Simulation summary

compound & space group & system & theory & remark & surface energy [J m-2] \\
\hline
CaMg$_6$Zn$_6$ & #191 & (10$\bar{1}$1) facet, 12.6 Å film & GAM & doubtful: it includes the strain energy of another functional's geometry & 1.08 \\
ScPd$_6$Sn$_2$ & #189 & (10$\bar{1}$0) facet, 19.4 Å film & SCAN+rVV10 & doubtful: it includes the strain energy of another functional's geometry & 1.44 \\
In2PAs & P-6m2 & (11-20) surface, 7.7 Å film & PET-MAD-S 1.6 (machine-learned potential) & - & 0.35 \\
TiTaMo$_2$ & #63 & (110) facet, 10.3 Å film & HSE06 hybrid DFT & doubtful: it includes the strain energy of another functional's geometry & 2.98 \\
B19 TiAu & Pmma & (100) surface, 4.6 Å film & r2SCAN meta-GGA & - & 1.59 \\
dicopper tin trisulfide & #36 & (100) facet, 5.7 Å film & DFT (PBEsol) & - & 0.32 \\
Ti2Si & P63/mmc & (10-10) surface, 3.8 Å film & PET-MAD-S 1.6+D3(BJ) (machine-learned potential) & - & 2.61 \\
TbTi2Ga4(101) slab & No. 139 & 4.2 Å film & DFT (PBEsol) & - & 1.53 \\